According to HISS, a V<sub>Ga</sub> center in IGZO (P2/m) (cation-ordered structure, total magnetic moment 0 μB for q = -1 and 1 μB for q = -2, metastable configuration at q = -1) (remark: one charge is never the lowest (negative U); the same atoms are lower as another defect; a lower electronic state was found; one charge would lose its carrier to a band; such values missed their lab check) has an E<sub>em</sub>^vert (e⁻ capture, initial q = -1) of 3.39 eV and a vertical photoionization energy for hole emission from charge state -1 of 0.65 eV.

At the HISS level, Tc at the Hf position in monoclinic hafnium oxide (P21/c, monoclinic) (total magnetization (μB): 0 for q = +3, 1 for q = +2) (remark: such values missed their lab check) shows an E<sub>em</sub>^vert (e⁻ capture, initial q = +3) of 5.03 eV.

At the r²SCAN level, a Si<sub>N</sub> center in gallium nitride (total spin moment of 2 μB in the +1 charge state and 1 μB in the 0 charge state) (remark: one charge is never the lowest (negative U); the same atoms are lower as another defect; such energies were too low in their lab check) shows an E<sub>em</sub>^vert (e⁻ capture, initial q = +1) of 1.17 eV, a vertical excitation energy from the defect level to the CBM, initial charge state 0 of 2.09 eV, a vertical PL energy, valence band hole captured by the defect at q = 0 of 0.28 eV and a vertical photoionization energy for hole emission from charge state +1 of 1.20 eV.

At the HISS level, a Ta<sub>Si</sub> center in β-silicon nitride (total spin moment of 0 μB in the -1 charge state and 1 μB in the -2 charge state) (remark: the spin is unsure; such values missed their lab check) shows an E<sub>em</sub>^vert (e⁻ capture, initial q = -1) of 0.14 eV, a vertical excitation energy from the defect level to the CBM, initial charge state -2 of 1.76 eV, a vertical PL energy, valence band hole captured by the defect at q = -2 of 4.86 eV and a vertical photoionization energy for hole emission from charge state -1 of 6.48 eV.

At the HSE06 level, a Be<sub>C</sub> center in cubic diamond (carbon) (total spin moment of 1 μB in the -1 charge state and 0 μB in the -2 charge state) (remark: such energies were too low in their lab check) shows an E<sub>em</sub>^vert (e⁻ capture, initial q = -1) of 2.69 eV, a vertical excitation energy from the defect level to the CBM, initial charge state -2 of 3.36 eV, a vertical PL energy, valence band hole captured by the defect at q = -2 of 1.93 eV and a vertical photoionization energy for hole emission from charge state -1 of 2.61 eV.

At the HSE06 level, Se on O's site in α-quartz SiO2 (P3221) (net spin 1 μB at charge -1 and 0 μB at charge -2, in a metastable form at charge -1) (remark: one charge is never the lowest (negative U); such energies were too low in their lab check) shows an E<sub>em</sub>^vert (e⁻ capture, initial q = -1) of 1.36 eV, a vertical excitation energy from the defect level to the CBM, initial charge state -2 of 3.42 eV, a vertical PL energy, valence band hole captured by the defect at q = -2 of 4.40 eV and a vertical photoionization energy for hole emission from charge state -1 of 6.46 eV.

According to DD-r2SCAN, a vacancy of O next to a vacancy of O in beta-Ga2O3 (C2/m) (on the O site with 3 Ga neighbours at a mean 1.91 Å and the O site with 3 Ga neighbours at a mean 1.87 Å, net spin 1 μB at charge +3 and 0 μB at charge +2, in a metastable form at charge +3) (remark: one charge is never the lowest (negative U); the pair isn't bound at some charges; the host also self-traps holes; such values missed their lab check) has a vertical PL energy, valence band hole captured by the defect at q = +2 of 0.21 eV and a vertical photoionization energy for hole emission from charge state +3 of 3.27 eV.

According to DD-r2SCAN, a Nb<sub>Si</sub> center in zinc-blende Si<sub>0.5</sub>Ge<sub>0.5</sub> (chemically ordered alloy, total spin moment of 1 μ_B in the 0 charge state and 2 μ_B in the -1 charge state) (remark: such values missed their lab check) has an E<sub>em</sub>^vert (e⁻ capture, initial q = 0) of 0.67 eV, a vertical excitation energy from the defect level to the CBM, initial charge state -1 of 0.74 eV, a vertical PL energy, valence band hole captured by the defect at q = -1 of 0.36 eV and a vertical photoionization energy for hole emission from charge state 0 of 0.42 eV.

According to r²SCAN, a Mn<sub>Si</sub> center in 4H-silicon carbide (at a cubic (k) Si lattice site, total spin moment 3 μB in the 0 charge state and 4 μB in the -1 charge state) (remark: such energies were too low in their lab check) has an E<sub>em</sub>^vert (e⁻ capture, initial q = 0) of 0.81 eV, a vertical excitation energy from the defect level to the CBM, initial charge state -1 of 1.49 eV, a vertical PL energy, valence band hole captured by the defect at q = -1 of 1.12 eV and a vertical photoionization energy for hole emission from charge state 0 of 1.80 eV.

According to HISS, a Ru<sub>Zr</sub> center in monoclinic zirconia (total spin moment of 0 μB in the -2 charge state and 1 μB in the -3 charge state) (remark: a lower electronic state was found; one charge is never the lowest (negative U); the host also self-traps holes; such values missed their lab check) has a vertical PL energy, valence band hole captured by the defect at q = -3 of 3.24 eV.

According to r²SCAN, Al<sub>Si</sub>–Au<sub>Si</sub> in silicon (total spin moment of 1 μB in the -1 charge state and 0 μB in the -2 charge state) (remark: one charge would lose its carrier to a band; such energies were too low in their lab check) has a vertical PL energy, valence band hole captured by the defect at q = -2 of 0.74 eV.

At the HSE06 level, a Rh<sub>i</sub> center in α-alumina (R-3c) (N↑ − N↓ equivalent to 0 μB at q = +3 and 1 μB at q = +2, higher-lying local minimum at q = +2) (remark: such energies were too low in their lab check) shows an E<sub>em</sub>^vert (e⁻ capture, initial q = +3) of 2.80 eV, a vertical excitation energy from the defect level to the CBM, initial charge state +2 of 6.00 eV, a vertical PL energy, valence band hole captured by the defect at q = +2 of 2.12 eV and a vertical photoionization energy for hole emission from charge state +3 of 5.31 eV.

According to DD-r2SCAN, a Ga<sub>P</sub> center in indium phosphide (total spin moment of 3 μB in the +1 charge state and 2 μB in the 0 charge state) (remark: the same atoms are lower as another defect; the spin is unsure; such values missed their lab check) has an E<sub>em</sub>^vert (e⁻ capture, initial q = +1) of 0.72 eV, a vertical excitation energy from the defect level to the CBM, initial charge state 0 of 1.27 eV, a vertical PL energy, valence band hole captured by the defect at q = 0 of 0.21 eV and a vertical photoionization energy for hole emission from charge state +1 of 0.76 eV.

According to HSE06, a Pt<sub>Ga</sub> center in gallium arsenide (total spin moment of 2 μB in the +1 charge state and 3 μB in the 0 charge state) (remark: the spin is unsure; such energies were too low in their lab check) has an E<sub>em</sub>^vert (e⁻ capture, initial q = +1) of 1.04 eV, a vertical excitation energy from the defect level to the CBM, initial charge state 0 of 1.24 eV, a vertical PL energy, valence band hole captured by the defect at q = 0 of 0.11 eV and a vertical photoionization energy for hole emission from charge state +1 of 0.31 eV.

According to r²SCAN, a V<sub>Si</sub> center in sinoite (disilicon dinitride oxide) (N↑ − N↓ equivalent to 0 μB at q = 0 and 1 μB at q = -1, higher-lying local minimum at q = 0) (remark: a lower electronic state was found; one charge is never the lowest (negative U); such energies were too low in their lab check) has an E<sub>em</sub>^vert (e⁻ capture, initial q = 0) of 4.51 eV and a vertical photoionization energy for hole emission from charge state 0 of 1.12 eV.

According to HISS, a N<sub>Al</sub> center in aluminum nitride (total spin moment of 0 μB in the +2 charge state and 1 μB in the +1 charge state) (remark: a lower electronic state was found; such values missed their lab check) has an E<sub>em</sub>^vert (e⁻ capture, initial q = +2) of 1.86 eV, a vertical excitation energy from the defect level to the CBM, initial charge state +1 of 6.34 eV, a vertical PL energy, valence band hole captured by the defect at q = +1 of 0.28 eV and a vertical photoionization energy for hole emission from charge state +2 of 4.76 eV.

At the HSE06 level, an Al<sub>In</sub> center in cubic indium oxide (6-fold O-coordinated In site, mean distance 2.18 Å, total magnetic moment 1 μB for q = +1 and 0 μB for q = 0, metastable configuration for q = +1) (remark: such energies were too low in their lab check) shows an E<sub>em</sub>^vert (e⁻ capture, initial q = +1) of 1.11 eV.